{"compound": "Mg₂CaF₆", "space_group": "#60", "method": "r2SCAN", "total magnetic moment per atom [Bohr magnetons per atom]": 0.00}